When ordered Ca2MgTe2.5S0.5 (space group C2/m, No. 12) is calculated with r2SCAN+D3(BJ)-ATM (remark: doubtful), the electron effective mass is 0.41 electron masses.
When ordered Cd0.25Zn0.75S0.5Se0.5 (space group Amm2, No. 38) is calculated with WC, the electron effective mass is 0.11 electron masses.
When ZrSn2S3Se3 (space group P3m1) is calculated with r2SCAN+D3(BJ), the electron effective mass is 0.55 electron masses.
We ran r2SCAN meta-GGA on HgZnSe2 (space group Pmc21) and found that its electron effective mass is 0.05 electron masses.
We ran r2SCAN meta-GGA on ordered Mg0.25Cd0.75S0.5Te0.5 (space group Cm, No. 8) and found that its electron effective mass is 0.15 electron masses.
We ran optPBE-vdW on Al5P2AsBi2 (space group C2, No. 5) and found that its electron effective mass is 0.08 electron masses.
When ZrIrBi (space group F-43m, No. 216) is calculated with DFT (PBEsol), the electron effective mass is 0.07 electron masses.
When BaO3 (space group Aea2, No. 41) is calculated with r2SCAN meta-GGA (remark: doubtful: two programs disagree under PBEsol), the electron effective mass is 1.31 electron masses.
We ran HSE06 hybrid DFT on MgPb2SnTe4 (space group P2/m, No. 10) (remark: doubtful) and found that its electron effective mass is 0.22 electron masses.
When HgBi2F8 (space group C2/m) is calculated with r2SCAN+rVV10, the electron effective mass is 1.64 electron masses.
When RbKTl2Cl4 (space group P2/m) is calculated with DFT-LDA, the electron effective mass is 0.43 electron masses.
When Bi3SbSe6 (space group R3m, No. 160) is calculated with HSE06+D3(BJ), the electron effective mass is 0.13 electron masses.
We ran MVS on TiSi3C4 (space group Amm2) (remark: doubtful) and found that its electron effective mass is 0.43 electron masses.
When ordered Cd0.75Hg0.25Se0.625Te0.375 (space group P3m1, No. 156) is calculated with HSE06 hybrid DFT, the electron effective mass is 0.07 electron masses.
We ran r2SCAN+D3(BJ) on B6P2AsSb3 (space group P3m1, No. 156) and found that its electron effective mass is 0.39 electron masses.
We ran revTPSS on Al2CN2O2 (space group P63/mmc, No. 194) and found that its electron effective mass is 1.57 electron masses.